DFT results

crystal; symmetry; functional; remark; ΔE_mix vs. Amm2 Ti₄Fe₂As₃ and Amm2 Zr₄Fe₂As₃ [meV atom⁻¹]
Zr2Ti2Fe2As3; Amm2; LDA; doubtful: it includes the strain energy of another functional's geometry; -88.47